Task: estimate the TM result for Al2Ir5Ru3Ta6 (I4mm).
Answer: calculated electronic band gap 0.00 eV

Q: What does HSE give for the point defect Nb_Y in yttrium hexaboride (YB6) (Pm-3m) (1 in 8)?
A: The ΔE_sub is 4.14 eV.

Q: What does r²SCAN give for the (110) surface of YPdAuIn (F-43m) (7.2 Å film)?
A: The surface energy γ is 1.01 J/m2.

Task: estimate the r²SCAN result for the point defect Se_Br in a sheet of BrI2La (1 in 8).
Answer: electron affinity χ 5.58 eV